LAK with a full core hole on r²SCAN geometries run on amorphous mixed oxide of indium, gallium and zinc in the atomic proportions 3:2:1, O atom (neighbours Ga at 1.85 Å (which has 4 O), Ga at 1.88 Å (4 O), Zn at 1.96 Å (5 O), In at 2.52 Å (6 O)), undefected host, quenched structure no. 3, broadening width 1 eV, energies corrected to reproduce the experimental peak in ZnO (remark: such values missed their lab check; a learned potential made the glass) finished: leading-edge position of the O K-edge XAS at σ_abs = 0.25 Mb = 532.55 eV, O K-edge absorption centroid position in the 528–548 eV window = 538.84 eV, photon energy of the 1st of 3 absorption maxima at the oxygen K edge = 535.8 eV, hν at the 2nd of 3 O K-edge absorption maxima = 538.6 eV, energy of the 3rd of 3 absorption maxima at the oxygen K edge = 540.2 eV
r²SCAN with half a core hole run on a-InGaZnO4 (low density, 4.75 g/cc), O atom (neighbours Zn at 2.08 Å (which has 4 O), In at 2.08 Å (5 O), In at 2.12 Å (4 O), Ga at 2.12 Å (5 O)), undefected host, quenched structure no. 6, broadening width 1 eV, energies corrected to reproduce the experimental peak in ZnO (remark: such values missed their lab check; a learned potential made the glass) finished: leading-edge position of the O K-edge XAS at σ_abs = 0.25 Mb = 531.27 eV, O K-edge absorption centroid position in the 528–548 eV window = 538.69 eV, photon energy of the 1st of 3 absorption maxima at the oxygen K edge = 535.4 eV, hν at the 2nd of 3 O K-edge absorption maxima = 538.5 eV, energy of the 3rd of 3 absorption maxima at the oxygen K edge = 546.0 eV
r²SCAN with half a core hole run on amorphous mixed oxide of indium, gallium and zinc in the atomic proportions 2:3:1, O atom (neighbours Ga at 1.82 Å (which has 4 O), Ga at 1.86 Å (4 O), Zn at 1.91 Å (3 O); 3.62 Å from the defect) at an O vacancy (charge 0; the missing O was bonded to 2 Ga and 1 Zn; nearest metals Ga at 0.9 Å, Ga at 2.0 Å, Zn at 2.2 Å, Zn at 2.9 Å and Ga at 3.2 Å), broadened by 1 eV, energy scale aligned to the experimental peak of ZnO (remark: such values missed their lab check; a learned potential made the glass; includes a lasting rearrangement of the glass) finished: leading-edge position of the O K-edge XAS at σ_abs = 0.25 Mb = 533.08 eV, O K-edge absorption centroid position in the 528–548 eV window = 539.18 eV, O K-edge absorption peak energy (single peak) = 536.2 eV
LAK with a full core hole on r²SCAN geometries run on amorphous gallium zinc oxide with an atomic Ga:Zn ratio of 1:2, O atom (of a hydroxyl; neighbours Zn at 1.93 Å (which has 4 O), Zn at 2.01 Å (4 O); H at 0.970 Å; 0.97 Å from the defect) at interstitial H (charge +1; as a hydroxyl; nearest metals Zn at 2.5 Å, Zn at 2.7 Å, Zn at 2.8 Å, Ga at 2.8 Å and Ga at 3.1 Å), broadened by 1 eV, energy scale aligned to the experimental peak of ZnO (remark: such values missed their lab check; a learned potential made the glass; includes a lasting rearrangement of the glass) finished: leading-edge position of the O K-edge XAS at σ_abs = 0.25 Mb = 533.34 eV, O K-edge absorption centroid position in the 528–548 eV window = 539.33 eV, photon energy of the 1st of 2 absorption maxima at the oxygen K edge = 537.5 eV, hν at the 2nd of 2 O K-edge absorption maxima = 544.5 eV
r²SCAN with a full core hole run on amorphous In-Ga-Zn oxide (In:Ga:Zn = 1:1:4), mean spectrum of 8 random O atoms, defect-free, quenched sample 6, 1 eV broadening, energy scale calibrated to ZnO's measured peak (remark: such values missed their lab check; a learned potential made the glass) finished: leading-edge position of the O K-edge XAS at σ_abs = 0.25 Mb = 532.19 eV, O K-edge absorption centroid position in the 528–548 eV window = 538.66 eV, O K-edge absorption peak energy (single peak) = 534.5 eV
r²SCAN with a full core hole run on amorphous mixed oxide of indium, gallium and zinc in the atomic proportions 5:1:3, O atom (neighbours In at 2.07 Å (which has 5 O), In at 2.10 Å (5 O), In at 2.18 Å (5 O), In at 2.46 Å (6 O)), undefected host, quenched structure no. 5, broadening width 1 eV, energies corrected to reproduce the experimental peak in ZnO (remark: such values missed their lab check; a learned potential made the glass) finished: leading-edge position of the O K-edge XAS at σ_abs = 0.25 Mb = 531.47 eV, O K-edge absorption centroid position in the 528–548 eV window = 538.25 eV, photon energy of the 1st of 2 absorption maxima at the oxygen K edge = 533.0 eV, hν at the 2nd of 2 O K-edge absorption maxima = 537.5 eV
r²SCAN with half a core hole run on amorphous mixed oxide of indium, gallium and zinc in the atomic proportions 1:4:1, O atom (neighbours Ga at 1.82 Å (which has 4 O), Ga at 1.87 Å (4 O), Ga at 1.99 Å (5 O)), undefected host, quenched structure no. 1, broadening width 1 eV, energies corrected to reproduce the experimental peak in ZnO (remark: such values missed their lab check; a learned potential made the glass) finished: leading-edge position of the O K-edge XAS at σ_abs = 0.25 Mb = 532.91 eV, O K-edge absorption centroid position in the 528–548 eV window = 539.48 eV, photon energy of the 1st of 2 absorption maxima at the oxygen K edge = 535.2 eV, hν at the 2nd of 2 O K-edge absorption maxima = 539.9 eV
r²SCAN with a full core hole run on amorphous indium zinc oxide with an atomic In:Zn ratio of 5:1, O atom (neighbours In at 1.99 Å (which has 5 O), In at 2.07 Å (5 O), In at 2.11 Å (5 O)), undefected host, quenched structure no. 2, broadening width 1 eV, energies corrected to reproduce the experimental peak in ZnO (remark: such values missed their lab check; a learned potential made the glass) finished: leading-edge position of the O K-edge XAS at σ_abs = 0.25 Mb = 531.37 eV, O K-edge absorption centroid position in the 528–548 eV window = 538.46 eV, photon energy of the 1st of 5 absorption maxima at the oxygen K edge = 533.2 eV, hν at the 2nd of 5 O K-edge absorption maxima = 537.9 eV, energy of the 3rd of 5 absorption maxima at the oxygen K edge = 540.3 eV, photon energy of the 4th of 5 absorption maxima at the oxygen K edge = 542.9 eV
LAK with a full core hole on r²SCAN geometries run on amorphous indium gallium oxide with an atomic In:Ga ratio of 3:1, O atom (neighbours In at 2.11 Å (which has 6 O), In at 2.14 Å (5 O), In at 2.15 Å (6 O), In at 2.58 Å (7 O)), undefected host, quenched structure no. 7, broadening width 1 eV, energies corrected to reproduce the experimental peak in ZnO (remark: such values missed their lab check; a learned potential made the glass) finished: leading-edge position of the O K-edge XAS at σ_abs = 0.25 Mb = 531.37 eV, O K-edge absorption centroid position in the 528–548 eV window = 538.26 eV, photon energy of the 1st of 3 absorption maxima at the oxygen K edge = 532.7 eV, hν at the 2nd of 3 O K-edge absorption maxima = 537.6 eV, energy of the 3rd of 3 absorption maxima at the oxygen K edge = 544.2 eV
r²SCAN with a full core hole run on amorphous In-Ga-Zn oxide (In:Ga:Zn = 10:1:1), O atom (of a hydroxyl; neighbours Zn at 1.93 Å (which has 5 O), In at 2.08 Å (6 O); H at 0.996 Å; 1.0 Å from the defect) at interstitial H (charge +1; as a hydroxyl; nearest metals In at 2.6 Å, In at 2.6 Å, Zn at 2.7 Å, In at 2.8 Å and In at 3.3 Å), 1 eV broadening, energy scale calibrated to ZnO's measured peak (remark: such values missed their lab check; a learned potential made the glass) finished: leading-edge position of the O K-edge XAS at σ_abs = 0.25 Mb = 532.89 eV, O K-edge absorption centroid position in the 528–548 eV window = 539.91 eV, photon energy of the 1st of 3 absorption maxima at the oxygen K edge = 535.7 eV, hν at the 2nd of 3 O K-edge absorption maxima = 538.8 eV, energy of the 3rd of 3 absorption maxima at the oxygen K edge = 541.4 eV
r²SCAN with half a core hole run on amorphous In-Zn oxide (In:Zn = 1:1), O atom (of a hydroxyl; neighbours Zn at 1.98 Å (which has 4 O), In at 2.15 Å (5 O), Zn at 2.20 Å (4 O); H at 1.004 Å; 1.0 Å from the defect) at interstitial H (charge +1; as a hydroxyl; nearest metals Zn at 2.5 Å, Zn at 2.5 Å, In at 2.6 Å, Zn at 2.9 Å and Zn at 2.9 Å), 1 eV broadening, energy scale calibrated to ZnO's measured peak (remark: such values missed their lab check; a learned potential made the glass) finished: leading-edge position of the O K-edge XAS at σ_abs = 0.25 Mb = 532.96 eV, O K-edge absorption centroid position in the 528–548 eV window = 540.02 eV, photon energy of the 1st of 2 absorption maxima at the oxygen K edge = 535.3 eV, hν at the 2nd of 2 O K-edge absorption maxima = 540.3 eV
r²SCAN with a full core hole run on amorphous mixed oxide of indium, gallium and zinc in the atomic proportions 1:3:6, O atom (of a hydroxyl; neighbours Zn at 2.02 Å (which has 4 O), Zn at 2.08 Å (4 O), In at 2.46 Å (5 O); H at 0.989 Å; 0.99 Å from the defect) at interstitial H (charge +1; as a hydroxyl; nearest metals Zn at 2.2 Å, Zn at 2.4 Å, Ga at 2.4 Å, In at 2.7 Å and Zn at 2.8 Å), broadened by 1 eV, energy scale aligned to the experimental peak of ZnO (remark: such values missed their lab check; a learned potential made the glass) finished: leading-edge position of the O K-edge XAS at σ_abs = 0.25 Mb = 533.23 eV, O K-edge absorption centroid position in the 528–548 eV window = 539.26 eV, photon energy of the 1st of 3 absorption maxima at the oxygen K edge = 537.5 eV, hν at the 2nd of 3 O K-edge absorption maxima = 539.1 eV, energy of the 3rd of 3 absorption maxima at the oxygen K edge = 547.2 eV
r²SCAN with half a core hole run on amorphous indium gallium oxide with an atomic In:Ga ratio of 1:5, O atom (neighbours Ga at 1.96 Å (which has 4 O), Ga at 1.97 Å (4 O), In at 2.18 Å (5 O), In at 2.38 Å (6 O); 2.25 Å from the defect) at an O vacancy (charge +2; the missing O was bonded to 1 In and 2 Ga; nearest metals Ga at 2.1 Å, In at 2.3 Å, Ga at 3.1 Å, Ga at 3.5 Å and In at 3.6 Å), broadened by 1 eV, energy scale aligned to the experimental peak of ZnO (remark: such values missed their lab check; a learned potential made the glass) finished: leading-edge position of the O K-edge XAS at σ_abs = 0.25 Mb = 532.56 eV, O K-edge absorption centroid position in the 528–548 eV window = 538.60 eV, photon energy of the 1st of 3 absorption maxima at the oxygen K edge = 534.3 eV, hν at the 2nd of 3 O K-edge absorption maxima = 536.9 eV, energy of the 3rd of 3 absorption maxima at the oxygen K edge = 540.5 eV
r²SCAN with a full core hole run on amorphous gallium zinc oxide with an atomic Ga:Zn ratio of 1:1, O atom (neighbours Ga at 1.99 Å (which has 5 O), Zn at 2.00 Å (6 O), Zn at 2.04 Å (4 O), Ga at 2.05 Å (5 O)), undefected host, quenched structure no. 4, broadening width 1 eV, energies corrected to reproduce the experimental peak in ZnO (remark: such values missed their lab check; a learned potential made the glass) finished: leading-edge position of the O K-edge XAS at σ_abs = 0.25 Mb = 532.10 eV, O K-edge absorption centroid position in the 528–548 eV window = 538.91 eV, photon energy of the 1st of 2 absorption maxima at the oxygen K edge = 533.7 eV, hν at the 2nd of 2 O K-edge absorption maxima = 539.9 eV
r²SCAN with half a core hole run on amorphous mixed oxide of indium, gallium and zinc in the atomic proportions 3:1:1, O atom (neighbours Zn at 1.96 Å (which has 4 O), Zn at 2.05 Å (4 O), In at 2.15 Å (6 O), In at 2.21 Å (6 O)), undefected host, quenched structure no. 5, broadening width 1 eV, energies corrected to reproduce the experimental peak in ZnO (remark: such values missed their lab check; a learned potential made the glass) finished: leading-edge position of the O K-edge XAS at σ_abs = 0.25 Mb = 531.85 eV, O K-edge absorption centroid position in the 528–548 eV window = 538.57 eV, photon energy of the 1st of 3 absorption maxima at the oxygen K edge = 534.2 eV, hν at the 2nd of 3 O K-edge absorption maxima = 537.6 eV, energy of the 3rd of 3 absorption maxima at the oxygen K edge = 539.9 eV
LAK with a full core hole on r²SCAN geometries run on amorphous indium zinc oxide with an atomic In:Zn ratio of 1:5, O atom (neighbours Zn at 1.91 Å (which has 4 O), Zn at 1.96 Å (4 O), Zn at 2.01 Å (4 O), Zn at 2.24 Å (4 O)), undefected host, quenched structure no. 4, broadening width 1 eV, energies corrected to reproduce the experimental peak in ZnO (remark: such values missed their lab check; a learned potential made the glass) finished: leading-edge position of the O K-edge XAS at σ_abs = 0.25 Mb = 531.57 eV, O K-edge absorption centroid position in the 528–548 eV window = 538.36 eV, photon energy of the 1st of 3 absorption maxima at the oxygen K edge = 534.9 eV, hν at the 2nd of 3 O K-edge absorption maxima = 543.5 eV, energy of the 3rd of 3 absorption maxima at the oxygen K edge = 547.2 eV
r²SCAN with a full core hole run on amorphous indium zinc oxide with an atomic In:Zn ratio of 2:1, O atom (of a hydroxyl; neighbours In at 2.16 Å (which has 6 O), In at 2.17 Å (5 O), In at 2.33 Å (5 O); H at 0.990 Å; 0.99 Å from the defect) at interstitial H (charge +1; as a hydroxyl; nearest metals In at 2.6 Å, In at 2.6 Å, In at 2.7 Å, Zn at 2.8 Å and Zn at 2.9 Å), broadened by 1 eV, energy scale aligned to the experimental peak of ZnO (remark: such values missed their lab check; a learned potential made the glass) finished: leading-edge position of the O K-edge XAS at σ_abs = 0.25 Mb = 533.71 eV, O K-edge absorption centroid position in the 528–548 eV window = 539.27 eV, O K-edge absorption peak energy (single peak) = 538.5 eV
LAK with a full core hole on r²SCAN geometries run on amorphous In-Ga-Zn oxide (In:Ga:Zn = 1:2:1), O atom (neighbours Ga at 1.84 Å (which has 5 O), Ga at 1.86 Å (5 O), Zn at 2.08 Å (5 O), Zn at 2.09 Å (4 O)), defect-free, quenched sample 5, 1 eV broadening, energy scale calibrated to ZnO's measured peak (remark: such values missed their lab check; a learned potential made the glass) finished: leading-edge position of the O K-edge XAS at σ_abs = 0.25 Mb = 532.44 eV, O K-edge absorption centroid position in the 528–548 eV window = 539.32 eV, photon energy of the 1st of 2 absorption maxima at the oxygen K edge = 535.1 eV, hν at the 2nd of 2 O K-edge absorption maxima = 539.6 eV
r²SCAN with half a core hole run on amorphous indium zinc oxide with an atomic In:Zn ratio of 1:2, O atom (neighbours Zn at 1.93 Å (which has 4 O), In at 2.05 Å (5 O), In at 2.13 Å (6 O); 3.23 Å from the defect) at an O vacancy (charge +2; the missing O was bonded to 3 Zn; nearest metals Zn at 2.1 Å, Zn at 2.2 Å, Zn at 2.8 Å, Zn at 2.8 Å and Zn at 3.2 Å), broadened by 1 eV, energy scale aligned to the experimental peak of ZnO (remark: such values missed their lab check; a learned potential made the glass) finished: leading-edge position of the O K-edge XAS at σ_abs = 0.25 Mb = 531.04 eV, O K-edge absorption centroid position in the 528–548 eV window = 538.69 eV, photon energy of the 1st of 4 absorption maxima at the oxygen K edge = 532.8 eV, hν at the 2nd of 4 O K-edge absorption maxima = 535.8 eV, energy of the 3rd of 4 absorption maxima at the oxygen K edge = 538.7 eV, photon energy of the 4th of 4 absorption maxima at the oxygen K edge = 542.9 eV
r²SCAN with half a core hole run on amorphous mixed oxide of indium, gallium and zinc in the atomic proportions 2:1:3, O atom (neighbours Ga at 1.84 Å (which has 4 O), Zn at 1.90 Å (4 O), Ga at 1.97 Å (5 O)), undefected host, quenched structure no. 5, broadening width 1 eV, energies corrected to reproduce the experimental peak in ZnO (remark: such values missed their lab check; a learned potential made the glass) finished: leading-edge position of the O K-edge XAS at σ_abs = 0.25 Mb = 532.39 eV, O K-edge absorption centroid position in the 528–548 eV window = 539.22 eV, photon energy of the 1st of 3 absorption maxima at the oxygen K edge = 535.3 eV, hν at the 2nd of 3 O K-edge absorption maxima = 539.5 eV, energy of the 3rd of 3 absorption maxima at the oxygen K edge = 545.9 eV
LAK with a full core hole on r²SCAN geometries run on amorphous indium zinc oxide with an atomic In:Zn ratio of 1:3, hydroxyl's O at interstitial H (charge +1) (remark: such values missed their lab check; a learned potential made the glass; some sites include a lasting rearrangement of the glass) finished: O K-edge onset (σ = 0.25 Mb, 1 eV broadening, calibrated to expt. ZnO peak, avg. of 31 sites) = 533.44 eV, O K-edge onset (σ = 0.25 Mb, 1 eV broadening, calibrated to expt. ZnO peak, min. of 31 sites) = 532.92 eV, highest site-resolved O K-edge NEXAFS onset (31 sites, threshold of 0.25 Mb, spectra broadened by 1 eV and calibrated to the experimental peak of ZnO) = 533.96 eV, 1σ(E_onset) for O K-edge absorption over 31 sites = 0.27 eV, O K-edge absorption onset averaged over the 6 sites bonded to 2 In and 1 Zn (0.25 Mb threshold, 1 eV broadening, calibrated to the measured ZnO peak) = 533.31 eV, O K-edge absorption onset averaged over the 4 sites bonded to 1 In and 1 Zn (0.25 Mb threshold, 1 eV broadening, calibrated to the measured ZnO peak) = 533.13 eV
r²SCAN with a full core hole run on amorphous gallium zinc oxide with an atomic Ga:Zn ratio of 5:1, O atom (of a hydroxyl; neighbours Ga at 2.08 Å (which has 5 O), Ga at 2.10 Å (5 O), Ga at 2.14 Å (5 O); H at 0.970 Å; 0.97 Å from the defect) at interstitial H (charge +1; as a hydroxyl; nearest metals Ga at 2.5 Å, Ga at 2.5 Å, Zn at 2.5 Å, Zn at 2.5 Å and Ga at 2.6 Å), broadened by 1 eV, energy scale aligned to the experimental peak of ZnO (remark: such values missed their lab check; a learned potential made the glass; includes a lasting rearrangement of the glass) finished: leading-edge position of the O K-edge XAS at σ_abs = 0.25 Mb = 534.20 eV, O K-edge absorption centroid position in the 528–548 eV window = 539.68 eV, photon energy of the 1st of 4 absorption maxima at the oxygen K edge = 535.9 eV, hν at the 2nd of 4 O K-edge absorption maxima = 540.9 eV, energy of the 3rd of 4 absorption maxima at the oxygen K edge = 544.3 eV, photon energy of the 4th of 4 absorption maxima at the oxygen K edge = 546.1 eV
LAK with a full core hole on r²SCAN geometries run on amorphous mixed oxide of indium, gallium and zinc in the atomic proportions 1:3:2, O atom (neighbours Ga at 1.91 Å (which has 4 O), Zn at 1.96 Å (4 O), Zn at 2.11 Å (4 O), In at 2.20 Å (5 O); 2.18 Å from the defect) at an O vacancy (charge +2; the missing O was bonded to 3 Ga and 1 Zn; nearest metals Ga at 2.1 Å, Ga at 2.3 Å, Ga at 2.3 Å, Zn at 2.4 Å and Ga at 3.0 Å), broadened by 1 eV, energy scale aligned to the experimental peak of ZnO (remark: such values missed their lab check; a learned potential made the glass) finished: leading-edge position of the O K-edge XAS at σ_abs = 0.25 Mb = 532.01 eV, O K-edge absorption centroid position in the 528–548 eV window = 538.57 eV, photon energy of the 1st of 3 absorption maxima at the oxygen K edge = 534.2 eV, hν at the 2nd of 3 O K-edge absorption maxima = 536.9 eV, energy of the 3rd of 3 absorption maxima at the oxygen K edge = 544.0 eV
r²SCAN with a full core hole run on amorphous gallium zinc oxide with an atomic Ga:Zn ratio of 2:1, O atom (neighbours Ga at 1.89 Å (which has 4 O), Ga at 1.91 Å (4 O), Zn at 2.11 Å (4 O), Zn at 2.20 Å (4 O)), undefected host, quenched structure no. 2, broadening width 1 eV, energies corrected to reproduce the experimental peak in ZnO (remark: such values missed their lab check; a learned potential made the glass) finished: leading-edge position of the O K-edge XAS at σ_abs = 0.25 Mb = 532.87 eV, O K-edge absorption centroid position in the 528–548 eV window = 538.37 eV, photon energy of the 1st of 2 absorption maxima at the oxygen K edge = 534.5 eV, hν at the 2nd of 2 O K-edge absorption maxima = 538.4 eV
r²SCAN with a full core hole run on Ga2O3 in the amorphous state, O atom (of a hydroxyl; neighbours Ga at 1.87 Å (which has 4 O), Ga at 1.98 Å (5 O); H at 0.967 Å; 0.97 Å from the defect) at interstitial H (charge +1; as a hydroxyl; nearest metals Ga at 2.4 Å, Ga at 2.4 Å, Ga at 2.8 Å, Ga at 3.0 Å and Ga at 3.3 Å), broadened by 1 eV, energy scale aligned to the experimental peak of ZnO (remark: such values missed their lab check; a learned potential made the glass) finished: leading-edge position of the O K-edge XAS at σ_abs = 0.25 Mb = 534.24 eV, O K-edge absorption centroid position in the 528–548 eV window = 539.83 eV, photon energy of the 1st of 3 absorption maxima at the oxygen K edge = 535.6 eV, hν at the 2nd of 3 O K-edge absorption maxima = 538.8 eV, energy of the 3rd of 3 absorption maxima at the oxygen K edge = 540.9 eV
LAK with a full core hole on r²SCAN geometries run on amorphous mixed oxide of indium, gallium and zinc in the atomic proportions 2:2:1, O atom (neighbours Zn at 1.94 Å (which has 4 O), Zn at 1.97 Å (5 O), In at 2.04 Å (6 O)), undefected host, quenched structure no. 8, broadening width 1 eV, energies corrected to reproduce the experimental peak in ZnO (remark: such values missed their lab check; a learned potential made the glass) finished: leading-edge position of the O K-edge XAS at σ_abs = 0.25 Mb = 531.08 eV, O K-edge absorption centroid position in the 528–548 eV window = 538.63 eV, photon energy of the 1st of 5 absorption maxima at the oxygen K edge = 533.5 eV, hν at the 2nd of 5 O K-edge absorption maxima = 535.6 eV, energy of the 3rd of 5 absorption maxima at the oxygen K edge = 537.9 eV, photon energy of the 4th of 5 absorption maxima at the oxygen K edge = 539.4 eV
r²SCAN with a full core hole run on amorphous mixed oxide of indium, gallium and zinc in the atomic proportions 4:1:1, O atom (neighbours In at 2.09 Å (which has 5 O), In at 2.10 Å (5 O), In at 2.13 Å (5 O), In at 2.26 Å (5 O); 2.72 Å from the defect) at an O vacancy (charge 0; the missing O was bonded to 3 In and 2 Zn; nearest metals In at 1.5 Å, In at 2.3 Å, In at 2.4 Å, Zn at 2.4 Å and Zn at 2.5 Å), broadened by 1 eV, energy scale aligned to the experimental peak of ZnO (remark: such values missed their lab check; a learned potential made the glass) finished: leading-edge position of the O K-edge XAS at σ_abs = 0.25 Mb = 531.89 eV, O K-edge absorption centroid position in the 528–548 eV window = 538.43 eV, photon energy of the 1st of 3 absorption maxima at the oxygen K edge = 533.2 eV, hν at the 2nd of 3 O K-edge absorption maxima = 539.5 eV, energy of the 3rd of 3 absorption maxima at the oxygen K edge = 546.5 eV
LAK with a full core hole on r²SCAN geometries run on amorphous gallium zinc oxide with an atomic Ga:Zn ratio of 1:5, O atom (neighbours Ga at 1.81 Å (which has 4 O), Zn at 1.91 Å (4 O), Zn at 2.01 Å (4 O)), undefected host, quenched structure no. 2, broadening width 1 eV, energies corrected to reproduce the experimental peak in ZnO (remark: such values missed their lab check; a learned potential made the glass) finished: leading-edge position of the O K-edge XAS at σ_abs = 0.25 Mb = 531.98 eV, O K-edge absorption centroid position in the 528–548 eV window = 538.35 eV, photon energy of the 1st of 2 absorption maxima at the oxygen K edge = 536.0 eV, hν at the 2nd of 2 O K-edge absorption maxima = 545.4 eV
r²SCAN with a full core hole run on amorphous In-Ga oxide (In:Ga = 2:1), O atom (neighbours Ga at 1.89 Å (which has 4 O), Ga at 2.02 Å (5 O), In at 2.19 Å (7 O), In at 2.23 Å (6 O)), defect-free, quenched sample 2, 1 eV broadening, energy scale calibrated to ZnO's measured peak (remark: such values missed their lab check; a learned potential made the glass) finished: leading-edge position of the O K-edge XAS at σ_abs = 0.25 Mb = 532.35 eV, O K-edge absorption centroid position in the 528–548 eV window = 538.82 eV, photon energy of the 1st of 4 absorption maxima at the oxygen K edge = 534.6 eV, hν at the 2nd of 4 O K-edge absorption maxima = 538.6 eV, energy of the 3rd of 4 absorption maxima at the oxygen K edge = 541.5 eV, photon energy of the 4th of 4 absorption maxima at the oxygen K edge = 545.7 eV
r²SCAN with a full core hole run on amorphous In-Ga oxide (In:Ga = 1:2), O atom (neighbours Ga at 1.98 Å (which has 5 O), In at 2.13 Å (5 O), Ga at 2.14 Å (6 O), In at 2.22 Å (6 O)), defect-free, quenched sample 2, 1 eV broadening, energy scale calibrated to ZnO's measured peak (remark: such values missed their lab check; a learned potential made the glass) finished: leading-edge position of the O K-edge XAS at σ_abs = 0.25 Mb = 531.99 eV, O K-edge absorption centroid position in the 528–548 eV window = 538.46 eV, photon energy of the 1st of 2 absorption maxima at the oxygen K edge = 535.2 eV, hν at the 2nd of 2 O K-edge absorption maxima = 537.9 eV
LAK with a full core hole on r²SCAN geometries run on amorphous In-Ga-Zn oxide (In:Ga:Zn = 4:2:3), O atom (neighbours Ga at 1.80 Å (which has 4 O), Zn at 2.08 Å (4 O), In at 2.12 Å (5 O)), defect-free, quenched sample 6, 1 eV broadening, energy scale calibrated to ZnO's measured peak (remark: such values missed their lab check; a learned potential made the glass) finished: leading-edge position of the O K-edge XAS at σ_abs = 0.25 Mb = 531.91 eV, O K-edge absorption centroid position in the 528–548 eV window = 538.35 eV, photon energy of the 1st of 2 absorption maxima at the oxygen K edge = 534.3 eV, hν at the 2nd of 2 O K-edge absorption maxima = 543.4 eV